crystal & space group & system & theory & remark & static permittivity \\
\hline
Ga2MoWO8F2 & P-4m2 & - & PBEsol & - & 9.0 \\
rhombohedral GeHfO3 & R3m & - & PBEsol & - & 15.3 \\
monoclinic Mg3Te2S & Cc & +1.5% biaxial strain in the (001) plane, other dimensions held & PBEsol & - & 8.1 \\
CsMg4PAs2 & P4/mmm & at 4.5 GPa & r2SCAN & - & 10.5 \\
PtSO4 & I-4 & - & PBEsol & - & 6.5 \\
cubic AlIrTaLi & F-43m & - & r2SCAN & - & 31.0 \\
monoclinic Mg5CaSe6 & Cm & - & r2SCAN & - & 6.7 \\
YAlF6 & Fm-3m & - & r2SCAN & - & 5.1 \\
Ba2Ta2O7 & Cmcm & at 20 GPa & r2SCAN & - & 22.7 \\
rhombohedral PtCa2Se & R-3m & - & PBEsol & doubtful & 17.7 \\
tetragonal Pt2TiZrSi2 & P-4m2 & - & r2SCAN+D3(BJ) & - & 20.3 \\
Mg3GeS4 & I-42m & on the lattice of Mg3GeSe4 & PBEsol & - & 11.3 \\